- methyl-functionalized amorphous SiO2 (model of SiOCH) with 2.8 Si-CH3/nm² and 1.4 OH/nm², reaction hexyne → C6H10(CH3)* (in which the surface's Si-C bond parts, with what it took from the surface in brackets; hexyne = 3-hexyne), A = 1.45 nm², P = 10 Pa: transition-state theory on HSE06-D3(BJ)//r2SCAN+rVV10 (remark: r2SCAN+rVV10 missed its lab check on sticking probabilities; one patch of a glass that a learned potential made; the slab may have a lower form; with estimated vibrations) base-10 logarithm of the unimolecular rate constant from the adsorbed state in s⁻¹ at 250 °C -23.4